{"formula": "ordered Mg0.5Zn0.5Ga2O4", "sg": "F-43m", "xc": "r2SCAN", "ΔE_mix vs. Fd-3m ZnGa2O4 and Fd-3m MgGa2O4 [meV per atom]": -1.357}